Simulation summary

We ran r²SCAN+rVV10 on a Zr atom (bonded to 4 N, and to N of the surface) of intact adsorbed Zr(NMe2)4 on Si(100)-(2×1) slab with one NH$_2$ at the same end of every dimer in a row and one H at the opposite end (θ = 0.85 nm⁻²) and found that its distance from Zr to its nearest bonded N neighbour is 2.05 Å, its longest Zr–N bond length is 2.13 Å, its length of the Zr-N bond to the substrate is 2.59 Å and its height above the topmost non-hydrogen atom of the adsorbate-free surface is 2.5 Å.